[GGA-PBEsol] Cd2Zn4STe5 [P1], Li substitutional on Zn (LiZn) (site 2 of 4), 1-in-8 replacement: a = 4.270 Å, b = 7.494 Å, unit-cell parameter c = 11.47 Å, average distance from the dopant site to its 4 nearest neighbors = 2.657 Å, ΔV_atom/V_atom = -0.198 %
[HSE] CuAlSnSe4 [I-4], S substitutional on Se (SSe), 1-in-20 replacement: a = 5.650 Å, unit-cell parameter c = 11.08 Å, average distance from the dopant site to its 3 nearest neighbors = 2.349 Å, ΔV_atom/V_atom = -0.630 %